Computed values

crystal & space group & method & result \\
\hline
P2 S3 Sc6 & C2/m & DFT-r2SCAN & interband ε2 (0.5 eV) 35; interband ε2 (0.75 eV) 33; interband ε2 (1 eV) 35; interband ε2 (1.25 eV) 22; interband ε2 (1.5 eV) 16; interband ε2 (2 eV) 6.5 \\
Hf7TiO16 & P-1 & DFT-r2SCAN & electrons per atom (filled shells, Hf 5d) 1.7; band centre from the valence band top (filled shells, Hf 5d) -3.45 eV; electrons per atom (filled shells, Ti 3d) 1.9; band centre from the valence band top (filled shells, Ti 3d) -3.13 eV; electrons per atom (filled shells, O 2p) 4.9; band centre from the valence band top (filled shells, O 2p) -2.44 eV \\
BaSb$_2$ (barium antimonide) & P2$_1$/m & r2SCAN+rVV10 & interband ε2 (0.5 eV) 7.3; interband ε2 (0.75 eV) 6.4; interband ε2 (1 eV) 6.6; interband ε2 (1.25 eV) 14; interband ε2 (1.5 eV) 14; interband ε2 (2 eV) 13 \\
BaCu$_2$Ge (barium copper germanide) & Pmmn & DFT-r2SCAN & resistivity times mean free path along worst axis 75.1 ×10⁻¹⁶ Ω m² \\
HfCoSi (hafnium cobalt silicide) & Cmcm & DFT-r2SCAN & volume 14 Å³ per atom \\
Sr-Rh-Pt-Sn compound Sr$_2$Rh$_3$PtSn$_4$ & P$\bar{4}$m2 & DFT-r2SCAN & permittivity at 633 nm (ε1) -6.5; permittivity at 633 nm (ε2) 11 \\
AcScWO$_6$ (actinium scandium tungsten oxide) & P$\bar{3}$1c & DFT-r2SCAN & field gradient Vzz (Sc) 0.96 ×10²¹ V/m²; field gradient's asymmetry (Sc) 0.00; quadrupole coupling size (Sc) 5.12 MHz; highest NQR line (Sc) 1.10 MHz; field gradient Vzz (Ac) -10.9 ×10²¹ V/m²; field gradient's asymmetry (Ac) 0.00 \\
Zr-Ir-Zn compound Zr$_4$IrZn & I422 & DFT-r2SCAN & bulk modulus 128 GPa \\